Calculated properties

1. intermetallic MnIr₂Zn (space group Fm-3m): r²SCAN, from the Fermi surface mean plasma frequency 4.13 eV
2. Fe2Ni5Ga (space group Cmmm): r²SCAN, from the Fermi surface mean plasma frequency 5.10 eV
3. intermetallic ThNiAl (space group P-62m): r²SCAN, from the Fermi surface mean plasma frequency 2.67 eV
4. intermetallic U₂ScNi₉ (space group R3m): r²SCAN, from the Fermi surface mean plasma frequency 1.83 eV
5. CeCoSi (cerium cobalt silicide) (space group P4/nmm): r²SCAN, from the Fermi surface mean plasma frequency 2.99 eV
6. Heusler Co₂MnSi: r²SCAN, from the Fermi surface mean plasma frequency 4.86 eV
7. intermetallic Fe₃Co₄ (space group I4/mmm): r²SCAN, from the Fermi surface mean plasma frequency 6.80 eV
8. intermetallic LuCu₄Al₈ (space group I4/mmm): r²SCAN, from the Fermi surface mean plasma frequency 4.49 eV